Simulation summary

With DFT (r2SCAN), we obtain for Mg2Ta2Ti [I4/mmm] a lowest zone-center optical phonon frequency (negative if imaginary) of 52.87 cm⁻¹.
Calculations on MnVCo6In4 [C2/m, No. 12] with GAM (remark: doubtful) yield a magnetic moment of 0.70 μB/atom.
Calculations on Cs2Mg4Se3S [Amm2, No. 38] with DFT (r2SCAN) yield a formation energy per atom of -1.12 eV per atom.
With hybrid DFT (HSE06), we obtain for Sr2Ir2GaSn [P4mm] a calculated E_gap of 0.00 eV.
Calculations on Fr3TeSe [P-6] with rMGGAC (remark: doubtful) yield an electron effective mass m* of 0.51 m_0.
Calculations on BaNiZnBr6 [P312, No. 149] with DFT-PBEsol yield a bulk modulus B of 32 GPa.
Calculations on PbGe3Si6 [Imm2, No. 44] with DFT (r2SCAN) yield a calculated density of 4.375 g/cm³, a mean nearest-neighbour distance of 2.420 Å, an a-axis lattice constant of 3.977 Å, a unit-cell edge length b of 3.979 Å, a c lattice constant of 28.48 Å and an average Pb-site bond length (4 nearest neighbors) of 2.646 Å.
With r2SCAN+rVV10, we obtain for Pt3Se4Te2 [P3m1, No. 156] (uniaxially strained by +1.6% along [11-20]) an electronic DOS in a window of about ±0.2 eV centered on the Fermi energy of 0.299 states/eV per atom.